DFT results

compound & symmetry & case & functional & ΔE_ads of undissociated CO at the r²SCAN level [eV] \\
\hline
orthorhombic CaNi₅Si₃ & Cmcm, #63 & (001) surface plane & DFT (r2SCAN) & -2.29 \\
Hf4BN2 & R-3m & (0001) surface & DFT (r2SCAN) & -3.64 \\